Computed values

Task: estimate the r²SCAN+D3(BJ)+SOC result for the Cu3BiSe4 (110) surface (Pmn2_1) (10.4 Å film) (remark: doubtful: it includes the strain energy of another functional's geometry).
Answer: E_surf 0.44 J m-2

Task: estimate the r2SCAN result for the Pt2Ni5Ga2 (110) surface (C2/m) (6.8 Å film).
Answer: E_surf 2.17 J m-2